Cd2Sn2SbAs3 [C2] by derived from HSE06, and from the study of doping limits (r2SCAN+rVV10, against HSE06's band edges) -> Fermi energy range ΔEF between the two doping limits 0.91 eV
Bi2SbTe2S [P-3m1] by r2SCAN+rVV10 -> total magnetic moment per atom 0.00 μB/atom
Ca2InCl5 [Cmcm] by r2SCAN+rVV10 -> computed band gap 3.84 eV
BaSr2V2O8 [R-3m], (01-15) surface by r2SCAN+U -> E_vac − E_VBM 6.70 eV